IGZO in R3m, Sr_Ga defect, ordered model, charge -1 | hybrid DFT (HSE06) (remark: its small supercell probably lowers the symmetry) | Sr self-force constant along the softest principal axis 15.1 eV/Å² | middle eigenvalue of the on-site force-constant matrix of Sr 15.2 eV/Å² | on-site spring constant k_max of strontium in the direction of greatest stiffness 15.3 eV/Å²